DFT results

Compound, Case, Theory, Remark, Result
Si diffusion along the coincidence interface of Cu(111) with bcc Ta(110), "14:10 coincidence cell, rotation angle 10.2°, Ta strained by 3.1% and -2.7%", r²SCAN, this method missed its lab check; an idealized interface, segregation energy referenced to the solute's lowest-energy site in bulk Cu (negative values favor segregation) -0.41 eV
B at the Σ5 (001) twist grain boundary in fcc Cu, 1.56 solute atoms per nm², GGA-PBEsol, the same calculation in r2SCAN missed its lab check, "impurity segregation energy at its preferred segregation site, relative to its preferred site in bulk copper (negative if bound) -1.63 eV"
in-plane Ag diffusion along the coincidence interface between Cu(111) and Si-terminated 3C-SiC(111), "lattices matched 13:9 by surface cells, in-plane rotation 13.9°, SiC lattice strained to fit by -1.4% and -1.4%", RPBE, the same calculation in r2SCAN missed its lab check; an idealized interface, segregation energy referenced to the solute's lowest-energy site in bulk Cu (negative values favor segregation) -0.12 eV
Sn diffusion along the coincidence interface of Cu(111) with Ta-terminated trigonal Ta2N(0001), "lattices matched 13:9 by surface cells, in-plane rotation 13.9°, Ta2N lattice strained to fit by -1.2% and -1.2%", GGA-PBEsol, the same calculation in r2SCAN missed its lab check; an idealized interface, segregation energy referenced to the solute's lowest-energy site in bulk Cu (negative values favor segregation) -0.34 eV
Sn diffusion along the coincidence interface of Cu(111) with N-terminated TiN(111), "matched at 4:3 surface cells, rotated by 30°, TiN strained by -2.4% and -2.4%", GGA-PBEsol, the same calculation in r2SCAN missed its lab check; an idealized interface, segregation energy referenced to the solute's lowest-energy site in bulk Cu (negative values favor segregation) 0.02 eV